Simulation summary

| Crystal | Case | Functional | Remark | Bader charge of Xe [e] | Largest displacement of an atom of the glass [Å] | Strain energy of the glass [eV] |
|---|---|---|---|---|---|---|
| hydrogenated a-Si containing 10 atomic percent hydrogen (represented by H12Si108) | one Xe atom, static geometry at the minimum-energy site of one simulation cell, centre 2.47 Å from the closest atom of the guest-free glass, closest contact Xe···H = 2.77 Å | r2SCAN+rVV10 | a learned potential made the glass | 0.02 | 0.34 | 0.15 |